Calculated properties

KO2 [#15] | r2SCAN | nearest-neighbour spacing d(O–O) 1.34 Å | minimum K–O interatomic distance 2.67 Å
NiRh2Zn [#123] | r2SCAN | minimum Ni–Rh interatomic distance 2.55 Å | minimum Rh–Zn interatomic distance 2.55 Å
FrOH·H2O [#36] | r2SCAN | minimum O–H interatomic distance 0.97 Å | minimum Fr–O interatomic distance 3.18 Å
Sn2As2Te5 [#164] | r2SCAN+rVV10 | minimum As–Te interatomic distance 2.86 Å | minimum Sn–Te interatomic distance 3.10 Å
Pd14CuTe [Amm2] | r2SCAN | minimum Pd–Cu interatomic distance 2.70 Å | minimum Pd–Te interatomic distance 2.70 Å | nearest-neighbour spacing d(Pd–Pd) 2.72 Å
Cs2Na2CeSe4 [#12] | r2SCAN+rVV10 | minimum Na–Se interatomic distance 2.75 Å | minimum Ce–Se interatomic distance 2.88 Å | minimum Cs–Se interatomic distance 3.58 Å
TiPt2Au [#123] | r2SCAN | nearest-neighbour spacing d(Pt–Pt) 2.71 Å | minimum Ti–Pt interatomic distance 2.73 Å | minimum Pt–Au interatomic distance 2.79 Å
ErCoGe [#62] | r2SCAN | minimum Co–Ge interatomic distance 2.44 Å | minimum Er–Co interatomic distance 2.82 Å
Ta6C5 [#12] | r2SCAN | minimum Ta–C interatomic distance 2.13 Å
Ba2Ag4Zn3Ga [P-4m2] | r2SCAN | minimum Ag–Zn interatomic distance 2.67 Å | minimum Ag–Ga interatomic distance 2.69 Å | minimum Ba–Ag interatomic distance 3.50 Å
CsPCl4 [#12] | r2SCAN+rVV10 | minimum P–Cl interatomic distance 2.06 Å | minimum Cs–Cl interatomic distance 3.33 Å
Fr3RbTe2O8 [#164] | r2SCAN | minimum Te–O interatomic distance 1.81 Å | minimum Rb–O interatomic distance 2.83 Å | minimum Fr–O interatomic distance 2.91 Å